First-principles data

Within RPBE ΔSCF on r2SCAN+rVV10 geometries, a surface Ru atom (bonded to 6 Al and 4 Ru, and to Cl of the adsorbate; level with the adsorbate-free surface's top heavy atom; one of 3 alike) beside reacted WCl6 (split into Cl4W (on Al and Ru) and 2 × Cl (on Al and Ru)) on bare (110) face of RuAl (1.00 nm⁻² coverage) (remark: its lab check passed, but had no case like this; other products may be lower) is found to have a core-level Ru 3d5/2 binding-energy shift (relative to the substrate's own line) of 0.00 eV.